{"formula": "monoclinic hafnium oxide", "sg": "P21/c", "case": "complex of Zr at the Hf position and Li in an interstitial position, charge +1, atom: O with 1 Li at 1.81 Å, 2 Hf at 2.11 Å and 1 Zr at 2.18 Å, 1.8 Å from the defect", "xc": "HSE06 ΔSCF on r²SCAN geometries", "remark": "such values missed their lab check", "O 1s core-level shift relative to the same site in the perfect crystal [eV]": 0.45, "O 1s core-level shift with respect to the site-averaged pristine bulk value [eV]": 0.19}
{"formula": "interstitial H near the interface of HfO2 on GaN(0001)", "case": "0.1 Å into the GaN from interface 2, the N face, (000-1), of GaN against HfO2, bonded to 1 N at charge +1, bonded to 3 Hf at charge -1", "xc": "HISS", "remark": "one site in one model; shallow levels aren't counted; includes a wider rearrangement of the stack", "stable charge state at the VBM of GaN [e]": 1, "most stable defect charge when the Fermi energy is at the bottom of the GaN conduction band [e]": -1}
{"formula": "F-terminated m-ZrO2(-111) (18.0 F nm⁻²)", "case": "reaction Zr* + 4 F* + 3 NH3(g) → Zr vacancy + ZrF(NH2)3(g) + 3 HF(g) at a top Zr atom (originally bonded to 6 F; already out on the surface, 6.4 Å from its lattice site), rebuilt surface geometry, in-plane cell area 1.33 nm²", "xc": "r²SCAN+rVV10", "remark": "this method missed its lab check on which materials etch; the surface has many rebuilt forms, and lower ones may exist; the surface is metastable, as it has a lower form", "energy of the overall reaction per atom removed [eV]": 6.41}
{"formula": "titanium adatom on nickel (100)", "xc": "RPBE", "shortest distance to an Ni atom at the transition state of the lowest-barrier hop [Å]": 2.12, "perpendicular height at the transition state for the most favourable hop, referenced to the clean surface's highest atom [Å]": 1.52, "net Bader charge at the saddle point of the lowest-energy hopping path [e]": 1.04, "magnitude of the adatom's Hirshfeld magnetic moment (spin only) at the easiest hop's transition state [μ_B]": 0.60}
{"formula": "substitutional N on an O site near the amorphous Al2O3/amorphous InGaZn4O7 interface", "case": "6.4 Å into the amorphous InGaZn4O7 from interface 1, at a site bonded to 1 Ga + 1 In + 2 Zn, Fermi level at the VBM of amorphous InGaZn4O7, against N2 molecules and O2 molecules", "xc": "HISS", "remark": "one site in one model; includes a wider rearrangement of the stack; not checked against measurements", "ΔEf, charge state +2 [eV]": 0.32, "ΔEf, charge state +1 [eV]": 2.23}
{"formula": "amorphous ternary oxide containing indium and zinc in a mole ratio of 1 to 3", "case": "Zn atom (neighbours O at 1.94, 1.98 and 1.99 Å; H at 1.64 Å; nearest metal Zn at 2.80 Å; 1.64 Å from the defect) at an O vacancy holding one H (charge -1; as H on metal; the missing O was bonded to 1 In and 3 Zn; nearest metals Zn at 1.9 Å, Zn at 2.0 Å, Zn at 2.1 Å, In at 2.2 Å and Zn at 3.1 Å)", "xc": "HSE06 ΔSCF on r²SCAN geometries", "remark": "not checked against measurements; a learned potential made the glass; it may ionize in a larger cell; metals trap two of the electrons, and in HSE06 such forms are almost never as stable as charge +1; without the cell's charged background, about 0.2 eV higher per unit of positive charge", "ΔEB(Zn 2p) with respect to the pristine-film Zn average [eV]": -0.01}
{"formula": "reaction Si2H6* → 2 SiH3* on Ni/Si-terminated NiSi(111) precovered with 6.9 Cl per nm²", "case": "1.16 nm² surface supercell", "xc": "optB88-vdW//rev-vdW-DF2", "remark": "the same calculation in rev-vdW-DF2 missed its lab check on clean surfaces' barriers; the surface itself rearranges; the layer rearranges into a higher form than its reference, and a lower one may exist; only an estimate, as no saddle converged", "activation energy from the adsorbed reactant [eV]": 1.49, "Ea,rev (from separately adsorbed products) [eV]": 1.91, "transition-state energy relative to the gas-phase reactant [eV]": 1.00}
{"formula": "amorphous In-Ga-Zn oxide (In:Ga:Zn = 1:4:1)", "case": "O atom (of a hydroxyl; neighbours Ga at 2.03 Å (which has 5 O), In at 2.22 Å (6 O), In at 2.23 Å (5 O); H at 0.963 Å; 0.96 Å from the defect) at interstitial H (charge +1; as a hydroxyl; nearest metals Zn at 2.4 Å, Ga at 2.5 Å, Ga at 2.5 Å, In at 2.7 Å and In at 2.8 Å), 1 eV broadening, energy scale calibrated to ZnO's measured peak", "xc": "LAK with a full core hole on r²SCAN geometries", "remark": "such values missed their lab check; a learned potential made the glass", "onset energy of the oxygen K-edge NEXAFS spectrum at the 0.25 Mb level [eV]": 533.78, "E_centroid (O K-edge XAS, 528–548 eV) [eV]": 539.82, "O K-edge XAS peak position (1st of 2 peaks) [eV]": 535.2, "O K-edge photoabsorption peak location (no. 2 of 2) [eV]": 543.7}